Computed values

At the rev-vdW-DF2 level, an ordered monolayer of the aminosilane C8H21NSi (O-H* + R-SiMe2(NMe2) → O-SiMe2R* + HNMe2, R = butyl) on hydroxylated rutile SnO2(110), with 4.7 terminal OH and 4.7 bridging OH per nm² (2.33 molecules per nm², 1 per cell) (remark: this kind of calculation missed its lab check; sensitive to the slab's thickness; such tilts were far too large) shows a θ_tilt of the chains (vs surface normal) of 40 deg.
At the rev-vdW-DF2 level, an ordered monolayer of the carboxylic acid C12H24O3 (R-COOH → RCOO* + H*, R = 11-hydroxyundecyl, H* on a surface anion) on clean rutile TiO2(110) slab (packing density 2.61 molecules/nm², 1 per supercell) (remark: this kind of calculation missed its lab check; sensitive to the slab's thickness; such tilts were far too large) shows a θ_tilt of the chains (vs surface normal) of 64 deg.
According to rev-vdW-DF2, an ordered monolayer of the thiol C12H23F3S (R-SH → RS* + ½ H2, R = 12,12,12-trifluorododecyl) on clean rhodium (111) surface (packing density 4.02 molecules/nm², 1 per supercell) (remark: this kind of calculation missed its lab check; such tilts were far too large) has a θ_tilt of the chains (vs surface normal) of 45 deg.
According to rev-vdW-DF2, an ordered monolayer of the carboxylic acid C11H5F17O2 (R-COOH → RCOO* + ½ H2, R = 1H,1H,2H,2H-perfluorodecyl) on clean aluminum (111) surface (packing density 3.63 molecules/nm², 1 per supercell) (remark: this kind of calculation missed its lab check; such tilts were far too large) has a θ_tilt of the chains (vs surface normal) of 33 deg.